First-principles data

[HSE06 hybrid DFT] Ba4HfRu3O12 (#166), (10-11) surface plane, Hf-terminated, with Ba beneath, from the bulk band edges: ionisation energy = 4.79 eV
[HSE06 hybrid DFT] ZnInGaSe4 (I-4), (100) surface, ending in 2 Se over ZnInGa, from the bulk band edges: ionisation energy = 6.87 eV